- a shorted capacitor of polar (Pca21) Hf0.5Zr0.5O2 (001) between Ti-ended TiN(111) electrodes, 8 cation planes thick, ordered alloy, rock-salt TiN strained to fit the film, abrupt single-domain model, polarization counted from cubic fluorite, polarized from bottom to top, with one O vacancy between cation planes 4 and 5 from the bottom, on a site that is threefold in the bulk, one per 79 Å², neutral cell: PBEsol on r²SCAN+rVV10 geometries (remark: not checked against measurements; the film became distorted at an interface) vacancy formation energy E_f (O2 reference at 0 K, no correction) 6.37 eV
- a-HfAl2O5, one He atom, at one cell's bottleneck, in a ring of 2 Al, 2 Hf and 4 O atoms, centred 1.59 Å from the nearest atom of the undisturbed glass, closest contact He to O 1.99 Å, at the transition state: r²SCAN+rVV10 (remark: a learned potential made the glass) net atomic charge on He (Bader) -0.04 e, maximum host-atom displacement 0.41 angstrom, strain energy of the glass network 0.53 eV
- single Al adatom on the Al-terminated (001) surface of D0_22-Al3Ti, ideal cut, lowest-energy termination: DFT-PBEsol (remark: not checked against measurements) E_form^eff (T = 300 °C, vs. bulk crystal at exact stoichiometry) 0.60 eV
- an isolated pair of neutral Ar and Os atoms, lowest electronic state found, classical scattering by the repulsive part of the potential, by centre-of-mass energy: scalar-relativistic MP2 (remark: not checked against measurements) MTCS at 100 eV 4.13 Å², MTCS at 300 eV 2.61 Å², MTCS at 1000 eV 1.43 Å²
- gas-phase dissociative ionization e⁻ + InMeF → InMe + F⁺ + 2 e⁻: CCSD(T)//ωB97X-D3(BJ) (remark: not checked against measurements) thermochemical onset at 0 K 20.94 eV
- bare Pt(111), reaction MoCp2H2 → C10H11Mo* + H* (by C-H scission; MoCp2H2 = bis(cyclopentadienyl)dihydridomolybdenum), 1.07 nm² cell: rev-vdW-DF2//r²SCAN+rVV10 (remark: r2SCAN+rVV10 missed its lab check on barriers; its electronic state is in doubt; the adsorbed molecule has a nearly broken bond) transition-state energy relative to the adsorbed state 0.74 eV
- amorphous Ga2O3, O atom (bonded to 3 Ga; 2.40 Å from the defect) (the lower in coupling of 2 such) at an O vacancy holding two H (charge 0; as two H on metals; the missing O was bonded to 4 Ga; nearest metals Ga at 1.8 Å, Ga at 2.1 Å, Ga at 2.2 Å, Ga at 2.3 Å and Ga at 3.2 Å): LAK on r²SCAN geometries (remark: such values missed their lab check; a learned potential made the glass) C_Q(¹⁷O) -4.45 MHz
- As dangling bond (backed by one As, one Ga and one In) with added OH near the interface of Al2O3 on As-terminated In0.5Ga0.5As(001), 0.9 Å into the In0.5Ga0.5As from interface 1, the upper As-terminated (001) face of In0.5Ga0.5As against Al2O3: DFT-r2SCAN (remark: one site in one model; shallow levels aren't counted; a lower structure may be missing; the passivant doesn't stay bonded at the defect; the defect moves or rebonds away from this site) q (E_VBM ≤ E_F ≤ E_CBM, In0.5Ga0.5As) -1 e
- gadolinium-doped Hf0.5Zr0.5O2, monoclinic P21/c polymorph, 6.25% cation-site substitution, 1.56% of O sites vacant as compensation, clamped to the polar phase's (001) plane at -3% biaxial strain, in its own lowest orientation, one quasi-random Hf15Zr15Gd2O63 cell: r²SCAN+rVV10 volume per cation site 33.82 Å³, σ_in-plane, mean (+ tensile, − compressive) -14.4 GPa
- α-cristobalite SiO2(101) with 4.9 single Si-OH groups per nm², reaction O-H* + AlMe2Cl → O-AlMeCl* + CH4 (first ligand exchange), 1.63 nm² cell: RPBE//r²SCAN+rVV10 (remark: r2SCAN+rVV10 missed its lab check on barriers) forward reaction barrier from the adsorbed state 0.55 eV, transition-state energy relative to the separated reactants 0.05 eV, energy barrier of the reverse surface reaction, from adsorbed products 1.97 eV
- one H2 molecule on free-standing monolayer h-BN with a triangular nine-atom hole (six B and three N) whose 9 rim atoms each carry one H: r²SCAN+rVV10 (remark: r2SCAN+rVV10 missed its lab check on the few such cases measured) physisorption energy E_phys (negative if exothermic) -0.073 eV
- zinc-blende AlAs, interstitial H atom complexed with an O-for-As substitution, charge 0, Cs symmetry, local vibrational mode: the highest of 10 found about its light atoms, mainly a stretch of Al-H: PBEsol at r²SCAN's lattice (remark: further local modes may be missing; rough, as the stretch pulls hard on its neighbours) harmonic vibrational frequency (64-site supercell, single k-point) 1594 1/cm
- one In atom on free-standing monolayer 1H-MoS2 with two neighbouring empty S columns: HSE06+rVV10 on r²SCAN+rVV10 geometries (remark: not checked against measurements) through-sheet diffusion barrier from where the atom lands 2.37 eV
- the reaction CH3CNCH3* + O* → CH3NCCH2* + OH* on Ru(10-11): harmonic transition-state theory on r²SCAN+rVV10//rev-vdW-DF2 (remark: the same calculation in rev-vdW-DF2 missed its lab check on barriers) log10 of the forward reaction rate per site in s⁻¹ at unit coverages and 200 °C 1.3, log10 of the forward reaction rate per site in s⁻¹ at unit coverages and 300 °C 3.3, log10 of the forward reaction rate per site in s⁻¹ at unit coverages and 400 °C 4.7, log10 of the reverse rate constant in s⁻¹ at 300 °C, per site at unit coverages 4.9
- CH2CCHCH_ad → CH2CCHC_ad + H_ad on PtSi (011) (Si-terminated, axes b < a < c): rev-vdW-DF2 (remark: not checked against measurements) ΔE of reaction with adsorbates at infinite separation 1.14 eV
- a-In–Ga–Zn–O with cation ratio In:Ga:Zn = 3:1:1, O atom (neighbours Zn at 1.91 Å (which has 4 O), In at 2.10 Å (6 O), In at 2.14 Å (5 O); 2.8 Å from the defect) at interstitial H (charge -1; as H on metal; nearest metals Zn at 1.7 Å, In at 1.9 Å, Zn at 2.3 Å, In at 2.7 Å and In at 3.3 Å): LAK ΔSCF on r²SCAN geometries (remark: not checked against measurements; a learned potential made the glass; usually not the lowest form at this charge; includes a lasting rearrangement of the glass; without the cell's charged background, about 0.2 eV higher per unit of positive charge) O 1s binding energy relative to the average for oxygen in the defect-free film -0.82 eV
- formation of TiBr3* and HBr* from TiBr4* and H* on Al-terminated γ-TiAl(110): r²SCAN+rVV10//rev-vdW-DF2 (remark: the same calculation in rev-vdW-DF2 missed its lab check; only an estimate, as no saddle converged; the slab's lower magnetic state isn't used) energy barrier measured from the isolated adsorbed reactants 2.18 eV
- gas-phase reaction AuMe3(PEt3) → AuMe3 + PEt3: r²SCAN-D4//PBE0-D3(BJ) (remark: this method missed its lab check) bond dissociation enthalpy, ΔH_298 185.9 kJ/mol
- a-In–Ga–Zn–O with cation ratio In:Ga:Zn = 4:2:3, O atom (bonded to 1 In, 1 Ga and 2 Zn; 3.42 Å from the defect) at an O vacancy (charge +2; the missing O was bonded to 2 In and 2 Ga; nearest metals Ga at 2.3 Å, In at 2.3 Å, Ga at 2.6 Å, In at 2.6 Å and In at 3.4 Å): DFT-r2SCAN (remark: such values missed their lab check; a learned potential made the glass; the sign means little, as η is near 1) C_Q(¹⁷O) 2.14 MHz, asymmetry parameter η of the electric field gradient tensor 0.97
- Al3Sc (Pm-3m, cubic), substrate-free layer, 0.72 nm thick, parallel to the (110) plane, 5 atomic layers, both faces Al-terminated, with 4.2 H atoms/nm² adsorbed in an ordered layer on the top face, 300 K, current along [001]: PBEsol on rescaled r²SCAN geometries (remark: not checked against measurements) width-normalised ballistic conductance for a chemical potential shift of -0.2 eV 5.79 G₀/nm, width-normalised ballistic conductance for a chemical potential shift of -0.1 eV 6.33 G₀/nm, width-normalised ballistic conductance for a chemical potential shift of +0.1 eV 6.68 G₀/nm, width-normalised ballistic conductance for a chemical potential shift of +0.2 eV 6.41 G₀/nm
- the gas-phase abstraction MoF5 + CH3 → MoF4 + CH3F: PBE0-D3(BJ)//ωB97X-D3(BJ) (remark: the same calculation in ωB97M-V missed its lab check on activation energies) TS enthalpy relative to isolated reactants (triplet surface, T = 298 K) 18.3 kJ/mol
- the reaction Mo(CO)6(g) + 2 SiH3N(CH3)2(g) → MoSi2(s) + 2 HN(CH3)2(g) + 6 CO(g) + 2 H2(g): CCSD(T) with measured sublimation enthalpies and rev-vdW-DF2's formation energy of the solid reaction enthalpy at 298 K 1.29 eV
- ZrO2 (polar orthorhombic Pca2₁) doped with Al on 6.25% of the cation sublattice and charge-balanced by vacancies on 1.56% of O sites, (111) film at +2% biaxial strain, one quasi-random Zr30Al2O63 cell, lowest unconstrained path found for polarization reversal in 32 formula units: DFT (LDA) (remark: not checked against measurements; the polar phase is strongly distorted) polarization switching barrier 55.0 meV per formula unit
- YAl3N4 (Cm, monoclinic), Sn-for-Al substitution, an ordered alloy, on the 2a site with 4 N neighbours at a mean 1.96 Å: DFT-HSE06 (remark: this method missed its lab check) upper limit of the stable charge-state range 1 e, lowest stable charge state -1 e
- InGaZnO4 in the R3m structure with 11.1% Zr occupancy of the In positions (dopant density 1.4×10²¹ cm⁻³), crystal with Ga and Zn in separate layers, periodic array of neutral dopants, at the undoped r2SCAN lattice, no spin-orbit coupling: HSE06 on r²SCAN geometries (remark: not checked against measurements) dopant scattering strength for electrons 1.51 eV from the band edge at scattering vector 0.73 Å⁻¹, as rms matrix element times cell volume 41 eV Å³
- Hf0.5Zr0.5O2 (Pca2₁) doped with Ge at 6.25% of the cation sublattice, clamped to the polar phase's (111) plane at +2% biaxial strain, in its own lowest orientation, one quasi-random Hf15Zr15Ge2O64 cell: r²SCAN+rVV10 effective coordination number of O 3.1, mean bond length around O 2.112 angstrom
- a-In–Ga–Zn–O with cation ratio In:Ga:Zn = 1:2:1, O atom (bonded to 1 In, 1 Ga and 1 Zn; 2.69 Å from the defect) at an O vacancy holding one H (charge +1; as H on metal; the missing O was bonded to 1 In, 2 Ga and 1 Zn; nearest metals Zn at 1.9 Å, In at 2.0 Å, Ga at 2.4 Å, Ga at 2.9 Å and Ga at 3.2 Å): HSE06 on r²SCAN geometries (remark: such values missed their lab check; a learned potential made the glass; includes a lasting rearrangement of the glass) C_Q(¹⁷O) 5.01 MHz
- oxygen vacancy in amorphous indium–zinc oxide (In:Zn atomic ratio 1:3): DFT-r2SCAN (remark: a learned potential made the glass; probably too shallow; leaves out levels buried in the valence band; some of its traps are shallow in r2SCAN, and may ionise in a larger cell) σ(occupied KS defect level) over sites, q = 0 0.24 eV
- SiF3N(CH3)2(ads) → N(CH3)2(ads) + SiF3(ads) on TaSi2(10-12) with Si termination: harmonic transition-state theory on RPBE//rev-vdW-DF2 log10 of the reverse rate constant in s⁻¹ at 300 °C, per site at unit coverages 3.0, log10 of the reactive sticking coefficient at 300 °C -14.2
- gaseous MoH(CO)2⁻, anion of: dicarbonylhydridomolybdenum: ωB97M-V//ωB97X-D3(BJ) (remark: a ground state's spin is unsure) ground-state spin multiplicity (2S + 1) 3
- Ti5Si3 (P63/mcm), (10-10) surface, outer planes as cut: Si2/Si2/Ti2/Ti2 at depths of 0.0/1.4/1.8/2.3 Å: optB88-vdW//rev-vdW-DF2 (remark: not checked against measurements) specific surface energy (at mid-range chemical potentials) 3.5 J/m2
- SiMe3(OEt) adsorbed on bare monoclinic WO3(001), coverage 0.92 per nm², intact: r²SCAN+rVV10 (remark: at best metastable, as a reacted form is lower in r2SCAN+rVV10) q_ads (Bader, net) 0.07 e, vacuum-level change caused by the adsorbate -0.76 eV